HSE06-D3(BJ)//r2SCAN+rVV10 run on H-covered Ge(111) with one adatom bound to each topmost Ge, etch step (*Ge)GeF3 + H2O(g) → *GeH + GeF3(OH)(g) (H2O breaking the last Ge-Ge back bond), in-plane cell area of 1.25 nm² (remark: its k-points omit Γ, so the gap may be too wide) finished: bottom of the slab's unoccupied states relative to vacuum at the end of the step, with any evolved gas removed = -3.05 eV